Formula & Space group & Case & Functional & Remark & Result \\
\hline
lithium orthosilicate & P4$_2$/m & - & r2SCAN & without LO-TO splitting & top zone-centre optical mode 952 cm-1 \\
potassium lithium antimonide (K$_2$Li$_5$Sb$_2$) & P$\bar{3}$m1 & - & r2SCAN & - & 300 K resistivity of 8-nm-wide square nanowires calculated with the r²SCAN functional 76.1 micro-ohm cm \\
Po1 Te1 Th2 & P4/mmm & - & PBEsol with the coupling to phonons & - & electronic heat capacity coefficient γ$_{el}$ 4.89 mJ/(mol K²) \\
PdPt2S6 & P21/c & temperature: 300, bands: hse06, carriers: holes, doping: 19 & derived from HSE06 and from r²SCAN's bands fitted to HSE06's (with spin-orbit coupling) & - & calculated E$_{gap}$ with SO coupling 2.23 eV \\
Mg4HfAl3B4 & P3m1 & - & r2SCAN & - & density of states at the Fermi energy 0.284 per eV per atom \\
thortveitite-type cadmium pyrovanadate & - & - & the Bethe-Salpeter equation (on r²SCAN's bands) & - & lowest singlet exciton binding energy from the Bethe–Salpeter equation 1.243 eV; energy separation from S$_1$ to the first bright excitonic state 0.000 meV; total oscillator strength of the lowest bright exciton 0.13 per nm³; singlet–triplet energy gap ΔE$_{ST}$ 131.9 meV \\
Li1 Na1 O4 Te1 & P2/m & - & HSE06 & - & calculated minimum vertical gap between the valence and conduction bands 4.15 eV \\
ordered Ba$_{0.5}$Sr$_{0.5}$As & P6$_3$/mmc & - & DD-r²SCANH with spin-orbit coupling & - & calculated band-gap energy 0.65 eV \\